DFT results

crystal	case	theory	remark	distance from the projectile to its nearest atom (at 27.4 fs) [Å]	distance from the projectile to its nearest atom (at 34.4 fs) [Å]	distance from the projectile to its nearest atom (at 51.6 fs) [Å]	distance from the projectile to its nearest atom (at 80.6 fs) [Å]	distance from the projectile to its nearest atom (at 121.5 fs) [Å]	distance from the projectile to its nearest atom (at 148.1 fs) [Å]
initially bare Si(100), with buckled dimers (p(2×2)), after adding 13.5 F per nm²	one impact of a neutral 25 eV Ne atom, incident along the normal, on a line that passes 0.72 Å from F 1.0 Å above the top and 1.81 Å from Si 0.2 Å below the top, slab at 0 K, depths below the host's highest atom, negative above it	r2SCAN molecular dynamics	one trajectory, not a mean	1.90	1.72	2.27	1.75	2.33	3.04